Computed values

DFT-HSE06 run on ZrLuSi2 [Amm2] finished: formation energy = -0.91 eV/atom
HSE06+D3(BJ) run on TeSe2 [P2_1] (remark: doubtful: it includes the strain energy of another functional's geometry) finished: formation energy = 0.04 eV/atom
DFT (LDA) run on Ga3InAsSb3 [P3m1] (remark: doubtful: it includes the strain energy of another functional's geometry) finished: formation energy = -0.09 eV/atom
WC run on RuCu3Al [I4mm] (remark: doubtful: it includes the strain energy of another functional's geometry) finished: formation energy = 0.04 eV/atom
PET-MAD-S 1.6 (machine-learned potential) run on BiNaK2 [P6_3/mmc] finished: formation energy = -0.55 eV/atom
SevenNet-0 (machine-learned potential) run on MoRu2TiN4 [P-3m1] finished: formation energy = -0.21 eV/atom
MACE-MPA-0+D3(BJ) (machine-learned potential) run on NbSeBr2 [C2] (remark: doubtful: it relaxed to a cell whose proportions differ from the given one's by over 8%) finished: formation energy = -0.91 eV/atom
SevenNet-0+D3(BJ) (machine-learned potential) run on Pb2Hg2MgTe5 [Imm2] finished: formation energy = -0.27 eV/atom
DFT-PBEsol run on Sn4PdSr [Cmcm] finished: formation energy = -0.51 eV/atom
BLYP run on SnZn5Se4Te2 [Pmm2] (remark: doubtful: it includes the strain energy of another functional's geometry) finished: formation energy = -0.10 eV/atom
DFT-PBEsol run on Fe2LiB2 [I4/mmm] finished: formation energy = -0.10 eV/atom
vdW-DF2 run on SnZrS2Te2 [P-3m1] finished: formation energy = -0.63 eV/atom
DFT (LDA) run on B3AlNP3 [Amm2] (remark: doubtful: it includes the strain energy of another functional's geometry) finished: formation energy = -0.52 eV/atom
DFT-r2SCAN run on BiSn2Ag6Pd3 [P3m1] finished: formation energy = -0.10 eV/atom
MACE-MPA-0 (machine-learned potential) run on Sn2ZrBaO6 [P4mm] finished: formation energy = -2.41 eV/atom
OFR2 run on TiRu6Si5 [Cmmm] (remark: doubtful: it includes the strain energy of another functional's geometry) finished: formation energy = -0.68 eV/atom
PET-OMat-S (machine-learned potential) run on ZrMo2Mn [F-43m] finished: formation energy = 0.01 eV/atom
DFT-PBEsol run on SnSi6C3Ge4 [Imm2] finished: formation energy = 0.32 eV/atom
MS-B86bl run on ScCuRbF6 [P312] finished: formation energy = -2.78 eV/atom
PET-OMAD-S (machine-learned potential) run on Ga2Al2BP5 [R3m], R3m site ordering, fraction of unlike pairs = 14% finished: formation energy = -0.32 eV/atom
LAK run on W4TaTi [F-43m] (remark: doubtful: it includes the strain energy of another functional's geometry) finished: formation energy = 0.03 eV/atom
rVV10 run on In2Ge3S3Te3 [R3m] finished: formation energy = -0.28 eV/atom
DFT-HSE06 run on Sn2GeZnO4 [Pm] (remark: doubtful: it includes the strain energy of another functional's geometry) finished: formation energy = -1.15 eV/atom
DFT-PBEsol run on Mn2Co3GaS8 [R-3m] (remark: not the ground state) finished: formation energy = -0.54 eV/atom
WC run on Pb5S4Se [I4/m] (remark: doubtful: it includes the strain energy of another functional's geometry) finished: formation energy = -0.55 eV/atom
r²SCAN+rVV10 run on Al4AuCuSc6 [I4/mmm] finished: formation energy = -0.52 eV/atom
DFT (LDA) run on CaScMn2Ge2 [P-3m1] (remark: doubtful: it includes the strain energy of another functional's geometry) finished: formation energy = -0.27 eV/atom
DFT-HSE06 run on PbZr2 [I4/mcm] (remark: doubtful: it includes the strain energy of another functional's geometry) finished: formation energy = -0.27 eV/atom
DFT-PBEsol run on K2CsAsO4 [I-42m] finished: formation energy = -1.71 eV/atom
SevenNet-0 (machine-learned potential) run on TaCuSi [P63/mmc] finished: formation energy = -0.22 eV/atom
DFT-PBEsol run on MoNb2As6 [C222] finished: formation energy = -0.21 eV/atom
MACE-MPA-0 (machine-learned potential) run on Al2YLaO6 [Imm2] finished: formation energy = -3.44 eV/atom